BEEF-vdW gives molybdenum incorporated on the vanadium sublattice (Mo_V) in SrAgVO₄ in No. 11 (1/4 substitution) (remark: doubtful: it includes the strain energy of another functional's geometry) a substitutional energy of 2.40 eV.

hybrid DFT (HSE06) predicts that tellurium incorporated on the sulfur sublattice (Te_S) in Sc₂SbS in No. 166 (1/7 substitution) (remark: doubtful: it includes the strain energy of another functional's geometry) has a substitutional energy of 1.44 eV.

DFT (r2SCAN) gives iron incorporated on the titanium sublattice (Fe_Ti) in HfTiInN in No. 164 (1/8 substitution) a substitutional energy of 2.52 eV.

r2SCAN+D3(BJ)-ATM+SOC gives germanium incorporated on the carbon sublattice (Ge_C) in Ti₃CN₂ in No. 11 (1/4 substitution) a substitutional energy of 4.98 eV.

MACE-MPA-0 (machine-learned potential) predicts that magnesium incorporated on the indium sublattice (Mg_In) in Cu₃In in No. 194 (1/6 substitution) has a substitutional energy of -0.33 eV.

PET-OMAD-S (machine-learned potential) predicts that lead incorporated on the thallium sublattice (Pb_Tl) in Sr₂TlSbO₆ in No. 148 (1/4 substitution) has a substitutional energy of -0.40 eV.

PET-OMat-S (machine-learned potential) predicts that germanium incorporated on the aluminum sublattice (Ge_Al) in SrNi₃Al₂ in No. 191 (1/12 substitution) has a substitutional energy of -0.07 eV.

rVV10 gives N substituting for Se (site 5 of 5) in ZrSSe in P3m1 (1 in 15) a substitutional energy of 0.69 eV.

SevenNet-0 (machine-learned potential) predicts that gold incorporated on the tin sublattice (Au_Sn) in Cu₃Sn in No. 194 (1/6 substitution) has a substitutional energy of 0.13 eV.

PET-OMat-S (machine-learned potential) predicts that cadmium incorporated on the indium sublattice (Cd_In) (site 1 of 2) in InAlN₂ in No. 25 (1/12 substitution) has a substitutional energy of 1.59 eV.

OFR2 gives lutetium incorporated on the tantalum sublattice (Lu_Ta) in tantalum tetratelluride in No. 15 (1/6 substitution) (remark: doubtful: it includes the strain energy of another functional's geometry) a substitutional energy of -2.04 eV.

hybrid DFT (HSE06) predicts that Ag substituting for Cu in Y2Rh3Cu in R-3m (1 in 4) has a substitutional energy of 0.65 eV.

r2SCAN+SOC predicts that lanthanum incorporated on the yttrium sublattice (La_Y) (next to 2 Al, 10 Y and 1 Zn) in Y₈ZnAl₂ in No. 2 (1/24 substitution) (remark: doubtful: it includes the strain energy of another functional's geometry) has a substitutional energy of 0.08 eV.

hybrid DFT (HSE06) predicts that platinum incorporated on the iridium sublattice (Pt_Ir) in SrLaIr in No. 11 (1/8 substitution) has a substitutional energy of -1.20 eV.

PET-OMAD-S (machine-learned potential) predicts that nitrogen incorporated on the chlorine sublattice (N_Cl) (site 2 of 4) in Sc₅CCl₈ in No. 12 (1/16 substitution) has a substitutional energy of 1.34 eV.

DFT (r2SCAN) predicts that niobium incorporated on the aluminum sublattice (Nb_Al) in FeSi-type PdAl (1/16 substitution) (remark: doubtful) has a substitutional energy of 1.82 eV.

PET-OMat-S (machine-learned potential) predicts that Sb substituting for Ta in 1T-TaS2 in P-3m1 (1 in 9) (remark: doubtful: it includes the strain energy of another functional's geometry) has a substitutional energy of 2.95 eV.

DFT (r2SCAN) predicts that phosphorus incorporated on the oxygen sublattice (P_O) (6-fold site) in Ca₂Ga₂O₅ in No. 46 (1/20 substitution) has a substitutional energy of 7.17 eV.

PET-OMat-S (machine-learned potential) gives rhenium incorporated on the bismuth sublattice (Re_Bi) in La₂BiO₂ in No. 139 (1/5 substitution) a substitutional energy of 5.31 eV.

MS0 gives niobium incorporated on the tantalum sublattice (Nb_Ta) (next to 3 S and 3 Se) in Hf₂Ta₂SSe₇ in No. 156 (1/6 substitution) (remark: doubtful: it includes the strain energy of another functional's geometry) a substitutional energy of -0.23 eV.

r2SCAN+SOC predicts that lanthanum incorporated on the strontium sublattice (La_Sr) in SrMgAuAg in No. 160 (1/13 substitution) (remark: doubtful: it includes the strain energy of another functional's geometry) has a substitutional energy of -0.06 eV.

SevenNet-0 (machine-learned potential) gives fluorine incorporated on the carbon sublattice (F_C) in copper(I) tetracyanoborate in No. 215 (1/16 substitution) a substitutional energy of 2.13 eV.

hybrid DFT (HSE06) gives substitutional platinum (Pt_Ti) in α-titanium in No. 194 (1/36 substitution) a substitutional energy of -1.58 eV.

DFT (r2SCAN) gives Zn substituting for Al in Sr3ZrAl2O9 in P-3m1 (1 in 4) a substitutional energy of 6.77 eV.